r2SCAN on r2SCAN+rVV10 geometries gives a C atom (in C4H12N2Si; bonded to 3 H and N; one of 4 alike) of the adsorbed product of the step O-SiH(NMe2)2* + H → O-Si(NMe2)2* + H2 (earlier: SiH(NMe2)3 binds at O-H and loses NMe2 as HNMe2) on silanol-terminated SiO2 (α-cristobalite, (101) face) with 4.9 single ≡Si–OH sites per nm² (coverage = 0.61/nm2) (remark: the product may have lower forms) a ground-state QTAIM charge of C of 0.30 e, a Bader charge of C with the core hole (hole charge included) of -0.78 e, a screening electrons gained by the adsorbate with the core hole (Bader count, which overstates charge transfer) of 0.08 and a max–min spread in initial-state C 1s chemical shifts among like atoms of 0.31 eV.